Computed values

interstitial lithium within the layer of free-standing single-layer 2H-WSe$_2$ by rev-vdW-DF2 (remark: the same atoms are lower as another defect; not checked against measurements) => formation energy for charge state q = 0, with μ_Li from body-centered cubic Li 3.52 eV
Mo–S divacancy in freestanding monolayer 2H-MoS$_2$ by r2SCAN+rVV10 (remark: not checked against measurements) => energy to form the neutral defect with chemical potentials fixed at those of bcc Mo and α-S 8.26 eV, E$_{form}$ of the neutral defect, Mo-rich 6.87 eV, E$_{form}$ of the neutral defect, S-rich 5.48 eV
interstitial titanium within the layer of free-standing single-layer 2H-WS$_2$ by rev-vdW-DF2 (remark: the same atoms are lower as another defect; not checked against measurements) => formation energy in the 0 charge state from hcp Ti 4.24 eV